DFT results

Calculations on La_Hf at the 180° domain wall on (010) in polar orthorhombic HfO$_{2}$ (space group Pca2_1) (unflipped tetragonal distortion, zero polar-layer shift across the wall, q = -1, defect at x = 0, y = 0, z = 0 of the nonpolar parent cell, areal density 1/(106 Å²) on the wall) with r²SCAN+rVV10 (remark: not checked against measurements; uncorrected for its images' field, which can attract the wall) yield a binding energy to the wall (positive if they attract) of 0.251 eV and a size of its energy difference between the two domains of 0.001 eV.

With HSE06-D3//r²SCAN+rVV10, we obtain for Co(CO)$_{3}$(NO) adsorbed on α-cristobalite SiO$_{2}$(101) with 4.9 × 10¹⁴ single silanols per cm² (intact molecule, surface coverage 0.61 nm^-2) (remark: the same calculation in r2SCAN+rVV10 missed its lab check) an adsorption energy (negative if bound) of -0.51 eV.

Calculations on the gas-phase reaction Lu(OH)3 → Lu(OH)2 + OH with PBE0-D3(BJ) (remark: not checked against measurements) yield a bond dissociation enthalpy at 298 K of 479.6 kJ/mol and a reaction entropy at 298 K and 1 bar of 143 J/(mol K).

With HSE06 on r²SCAN geometries, we obtain for an In atom (bonded to 6 O at 2.10 to 2.29 Å) in glassy In$_{2}$O$_{3}$ (pristine, quenched model 1) (remark: such values missed their lab check, which had only other elements; a learned potential made the glass; the sign means little, as η is near 1) a quadrupole coupling C_Q of ¹¹⁵In of 182 MHz.